First-principles data

cubic Ir in #225, (7 7 -1) facet, unreconstructed, vicinal to (110) / DFT (PBEsol) (remark: not checked against measurements) / WF 5.1 eV
tetragonal MoSi2 in #139, cleavage along a (001) plane doped with Al at Si sites, C11b structure, 2.44 Al per nm² or 1 per 4 primitive cells of the plane, neutral cell, cut between atomic planes 1.33 Å apart, with Si outermost on both sides, with Al on the relaxed surface after cleaving / DFT (r2SCAN) / WF (of the face with Al) 4.2 eV
(221) cubic Pt surface in #225, unreconstructed, vicinal to (111) / DFT (PBEsol) (remark: not checked against measurements) / WF 5.5 eV; vs experiment: Pt (Fm-3m): work function 5.36 eV (average value)